Within r2SCAN+rVV10 with HSE06 band edges, a Rb2Te (110) (Fm-3m)/BaSnO3 (110) (Pm-3m) heterostructure is found to have a valence band offset Ev(Rb2Te) − Ev(BaSnO3) of 2.07 eV and a conduction band offset Ec(Rb2Te) − Ec(BaSnO3) of 2.01 eV. Within r2SCAN+rVV10, ThN (111) (Fm-3m)/Sr2NBr (0001) (R-3m), coincidence cell 3 (remark: this method failed a lab check: work of separation) is found to have a work per unit area to separate the interface into two free surfaces of 0.944 J/m^2.